DFT results

Formula & Space group & Method & Result \\
\hline
Au₂PdIn & No. 216 & r²SCAN & ⟨V_Bader⟩(Au) 18.9 Å³; ⟨V_Bader⟩(Pd) 17.0 Å³; ⟨V_Bader⟩(In) 15.2 Å³ \\
ScTiSn & P4/nmm & r²SCAN & ⟨V_Bader⟩(Sc) 13.0 Å³; ⟨V_Bader⟩(Ti) 15.7 Å³; ⟨V_Bader⟩(Sn) 36.2 Å³ \\